DFT results

Calculations on adsorbed WF6 on Ge(110):H with every surface Ge site bearing one H (molecular adsorbate, areal density 0.74 nm⁻²) with r²SCAN+rVV10 (remark: the gap nearly closes, so it's sensitive to the cell and method) yield a closest nonbonded contact between adsorbate F and surface Ge of 3.36 angstrom and a largest change in tungsten-fluorine bond length on adsorption of 0.009 angstrom.